Calculated properties

- rhombohedral NiHfB<sub>2</sub>O<sub>6</sub> (space group R-3): DFT-r2SCAN bulk elastic modulus 175 GPa
- orthorhombic Be<sub>2</sub>GeSiN<sub>4</sub> (space group Pmc2<sub>1</sub>): evGW0 from r²SCAN minimum direct band gap (evGW0) 6.25 eV
- orthorhombic TiTl<sub>2</sub>O<sub>3</sub> (space group Pnma): r²SCAN+rVV10 hydrogenic donor binding energy 38.8 meV, hydrogenic donor radius 13.0 Å, static permittivity ε<sub>s</sub> in the screened Coulomb potential of a point charge 14.3
- BaCuSF (space group P4/nmm): the study of doping limits (r²SCAN, against HSE06's band edges) upper limit of the Fermi level under n-type doping, measured down from the CBM 1.86 eV, p-type Fermi-level pinning energy above the valence-band maximum -0.43 eV, max(n-type doping limit below CBM, p-type doping limit above VBM) 1.86 eV
- NaSr(BF4)(SO4) (space group Pmmn), (120) surface: DFT-r2SCAN specific surface energy 0.31 J m⁻²
- AlTiNbO6 (space group I4): DFT-r2SCAN bulk elastic modulus 114 GPa
- AgMg7Hg23BS32 (space group Cm): HSEsol atomic volume 23.8 Å³/atom
- cubic ordered In<sub>0.75</sub>Al<sub>1.25</sub>O<sub>3</sub> (space group Ia-3d): DFT-r2SCAN net spin moment 0.00 Bohr magnetons per atom
- triclinic EuBi<sub>11</sub>O<sub>29</sub>S<sub>6</sub>F (space group P1), (010) slab: DFT-r2SCAN specific surface energy 0.38 J m⁻²
- CuAlTe2 (space group P21/c): a search for surface states (r²SCAN+rVV10) calculated band gap at the surface 1.40 eV
- tetragonal Mn<sub>2</sub>BaP<sub>2</sub> (space group I4/mmm): r²SCAN, with HSE06's ε∞ static relative permittivity 20.3
- triclinic GaCuCOCl<sub>4</sub> (space group P-1): r²SCAN+rVV10 crystal density 2.77 g/cm3, E<sub>compound</sub> − E<sub>competing</sub> phases 75 meV per atom, energy of cohesion 3.92 eV per atom
- cubic WSi (space group P2<sub>1</sub>3), (210) slab: DFT-r2SCAN specific surface energy 2.57 J m⁻²
- MgZn2N2 (space group P-3m1): DFT-r2SCAN shear modulus 66 GPa, Young's modulus 172 GPa
- ZrPt7 (space group Fm-3m): DFT-r2SCAN bulk elastic modulus 250 GPa
- monoclinic NbCuLa<sub>2</sub>O<sub>6</sub> (space group P2<sub>1</sub>/c), (100) slab: DFT-r2SCAN specific surface energy 0.81 J m⁻²
- Y2Ru3Ir (space group R-3m): DFT-r2SCAN formation energy per atom -0.46 eV per atom
- monoclinic Hf<sub>3</sub>Sc<sub>2</sub>N<sub>6</sub> (space group C2/m): DFT-r2SCAN crystal density 8.58 g/cm3, E<sub>compound</sub> − E<sub>competing</sub> phases 35 meV per atom, energy of cohesion 7.04 eV per atom
- PdAuAl (space group P-62m): r²SCAN+rVV10 atomic volume 15.2 Å³/atom
- cubic AlCuPd<sub>2</sub> (space group Fm-3m), (110) slab: DFT-r2SCAN specific surface energy 1.54 J m⁻²
- α-WP<sub>2</sub>: r²SCANh formation energy per atom -0.39 eV per atom
- α-AlF<sub>3</sub>: DFT-HSE06 calculated smallest direct gap 10.52 eV; vs measured: band gap = 11.0 eV (approximate value)
- trigonal Hf<sub>12</sub>Cs<sub>3</sub>N<sub>16</sub> (space group P321): r²SCAN+rVV10 formation energy per atom -1.74 eV per atom
- GeSi19C20 (space group P3m1): r²SCAN+rVV10 net spin moment 0.00 Bohr magnetons per atom